Simulation summary

## non-crystalline HfO2 with 6.7 surface OH groups per square nanometer, reaction [C6H4N3]* + HfCp(NMe2)3 → NMe2* + [C6H4N3]Hf(C5H5)(NMe2)2* (HfCp(NMe2)3 = (cyclopentadienyl)tris(dimethylamido)hafnium) at a full inhibitor layer of benzotriazole (bound by benzotriazole + OH* → C6H4N3* + H2O; 4.2 per nm²), 1.19 nm² periodic slab, gas held at 10 Pa
transition-state theory on HSE06-D3(BJ)//r2SCAN+rVV10 results
remark: not checked against measurements; a higher saddle may lie on the way; a product has no bond to the surface, and might desorb; from a constrained structure, not a true saddle; one patch of a glass that a learned potential made; with estimated vibrations
log10(r_net / s⁻¹) per site at 150 °C, competing reactions neglected: -33.4
log10(r_net / s⁻¹) per site at 250 °C, competing reactions neglected: -28.4
log10(r_net / s⁻¹) per site at 350 °C, competing reactions neglected: -25.0

## Ru(0001) (clean surface), reaction C8H18O3P* + H2O → OctPO3H2 + OH* at a full inhibitor layer of octylphosphonic acid (bound by OctPO3H2 → PC8H18O3* + ½ H2; 5.7 per nm²), 1.57 nm² periodic slab, gas held at 10 Pa
transition-state theory on r2SCAN+rVV10 results
remark: this method missed its lab check on layers' densities and losses; a higher saddle may lie on the way; includes a rearrangement of the surface; other bonds change too
log10(r_net / s⁻¹) per site at 150 °C, competing reactions neglected: -30.6
log10(r_net / s⁻¹) per site at 250 °C, competing reactions neglected: -24.7
log10(r_net / s⁻¹) per site at 350 °C, competing reactions neglected: -20.7
log10(r_net / s⁻¹) per site at 450 °C, competing reactions neglected: -17.8

## bare TiN(100) surface, reaction [C6H6N]* + W(CO)6 → [C6H6N]W(CO)5* + CO at a full inhibitor layer of aniline (bound by aniline → C6H6N* + ½ H2; 4.5 per nm²), 1.78 nm² periodic slab, gas held at 10 Pa
transition-state theory on r2SCAN+rVV10 results
remark: not checked against measurements; from a constrained structure, not a true saddle; its electronic state is in doubt; the final products' energy is unknown; with estimated vibrations
log10(r_net / s⁻¹) per site at 150 °C, competing reactions neglected: -62.6
log10(r_net / s⁻¹) per site at 250 °C, competing reactions neglected: -51.0
log10(r_net / s⁻¹) per site at 350 °C, competing reactions neglected: -43.1

## W(110) (clean surface), reaction [C4H9S]* + MoF6 → F* + [C4H9S]MoF5* at a full inhibitor layer of butanethiol (bound by BuSH → C4H9S* + ½ H2; 6.1 per nm²), 1.48 nm² periodic slab, gas held at 10 Pa
transition-state theory on rev-vdW-DF2//r2SCAN+rVV10 results
remark: not checked against measurements; each molecule is taken to wait as the bound ion; from a constrained structure, not a true saddle; the adsorbed precursor is ionized, so this holds only at about one per cell; the product can fall back, so it assumes a further step that takes 1 s; the top may be a constrained point on the way into the layer; with estimated vibrations
log10(r_net / s⁻¹) per site at 250 °C, competing reactions neglected: -14.0
log10(r_net / s⁻¹) per site at 400 °C, competing reactions neglected: -13.1
log10(r_net / s⁻¹) per site at 550 °C, competing reactions neglected: -13.0

## (101)-oriented α-cristobalite SiO2 capped with 4.9 OCH3 per nm² of surface, reaction C-H* + RuO4 → C-(RuO4·H)*, 1.63 nm² periodic slab, gas held at 10 Pa
transition-state theory on optB88-vdW//r2SCAN+rVV10 results
remark: r2SCAN+rVV10 missed its lab check on sticking probabilities
log10(r_net / s⁻¹) per site at 150 °C, competing reactions neglected: -4.9
log10(r_net / s⁻¹) per site at 250 °C, competing reactions neglected: -4.1
log10(r_net / s⁻¹) per site at 350 °C, competing reactions neglected: -3.5
log10(r_net / s⁻¹) per site at 450 °C, competing reactions neglected: -4.0

## bare Cu(111), reaction Hf(NMe2)4 → C8H23HfN4* + H* (by C-H scission; Hf(NMe2)4 = tetrakis(dimethylamido)hafnium) at a full inhibitor layer of butyltrihydroxysilane (bound by Si(nBu)(OH)3 → SiC4H11O3* + ½ H2; 5.4 per nm²), less one molecule per cell,, 1.48 nm² cell, gas at 10 Pa
transition-state theory on rev-vdW-DF2//r2SCAN+rVV10 results
remark: not checked against measurements; from a constrained structure, not a true saddle; the final products' energy is unknown; the inhibitors move aside, over an unknown barrier; the reference layer relaxed to a lower form; with estimated vibrations
log10(r_net / s⁻¹) per site at 150 °C, competing reactions neglected: -41.8
log10(r_net / s⁻¹) per site at 250 °C, competing reactions neglected: -34.8
log10(r_net / s⁻¹) per site at 350 °C, competing reactions neglected: -30.1

## non-crystalline Ta2O5 with 4.7 surface OH groups per square nanometer, reaction O-H* + Ru(EtCp)(NC4H4) → O-Ru(NC4H4)* + EtCpH (Ru(EtCp)(NC4H4) = (ethylcyclopentadienyl)(pyrrolyl)ruthenium), 1.27 nm² periodic slab, gas held at 10 Pa
transition-state theory on r2SCAN+rVV10 results
remark: this method missed its lab check on sticking probabilities; one patch of a glass that a learned potential made; the slab has a lower form
log10(r_net / s⁻¹) per site at 250 °C, competing reactions neglected: -10.6
log10(r_net / s⁻¹) per site at 350 °C, competing reactions neglected: -6.3
log10(r_net / s⁻¹) per site at 450 °C, competing reactions neglected: -4.9

## β-Si3N4(0001) with 6.0 Si-H and 6.0 NH per nm², reaction Si-H* + HfCp(NMe2)3 → Si-Hf(C5H5)(NMe2)2* + HNMe2 (HfCp(NMe2)3 = (cyclopentadienyl)tris(dimethylamido)hafnium), 1.50 nm² cell, gas at 10 Pa
transition-state theory on optB88-vdW//r2SCAN+rVV10 results
remark: r2SCAN+rVV10 missed its lab check on sticking probabilities; a lower path may exist; with estimated vibrations
log10(r_net / s⁻¹) per site at 150 °C, competing reactions neglected: -19.3
log10(r_net / s⁻¹) per site at 250 °C, competing reactions neglected: -16.7
log10(r_net / s⁻¹) per site at 350 °C, competing reactions neglected: -14.9
log10(r_net / s⁻¹) per site at 450 °C, competing reactions neglected: -13.6

## amorphous WO3 with 4.1 OH per nm² (a model of tungsten's native oxide), carrying the product of O-H* + Ru(cymene)(chd) → O-Ru(chd)(cymene·H)*, reaction Ru(chd)(cymene·H)* + H2 → Ru(cymene·H)(H2)* + chd, 1.46 nm² cell, gas at 10 Pa
transition-state theory on optB88-vdW//r2SCAN+rVV10 results
remark: not checked against measurements; a higher saddle may lie on the way; a lower path may exist; an unconfirmed saddle; from a constrained structure, not a true saddle; one patch of a glass that a learned potential made; with estimated vibrations
log10(r_net / s⁻¹) per site at 150 °C, competing reactions neglected: -9.0
log10(r_net / s⁻¹) per site at 250 °C, competing reactions neglected: -6.5
log10(r_net / s⁻¹) per site at 350 °C, competing reactions neglected: -4.7
log10(r_net / s⁻¹) per site at 450 °C, competing reactions neglected: -3.5

## amorphous Si2N2O functionalized with NH2 at 1.7/nm², OH at 3.4/nm² and NH at 3.4/nm², reaction N-H* + RuCp2 → N-Ru(C5H5)* + CpH (RuCp2 = bis(cyclopentadienyl)ruthenium), 1.18 nm² periodic slab, gas held at 10 Pa
transition-state theory on HSE06-D3(BJ)//r2SCAN+rVV10 results
remark: r2SCAN+rVV10 missed its lab check on sticking probabilities; its edge-sharing tetrahedra may be unusually reactive; one patch of a glass that a learned potential made; the product can fall back, so it assumes a further step that takes 1 s; the slab has a lower form; with estimated vibrations
log10(r_net / s⁻¹) per site at 150 °C, competing reactions neglected: -25.8
log10(r_net / s⁻¹) per site at 250 °C, competing reactions neglected: -19.9
log10(r_net / s⁻¹) per site at 350 °C, competing reactions neglected: -15.9
log10(r_net / s⁻¹) per site at 450 °C, competing reactions neglected: -13.0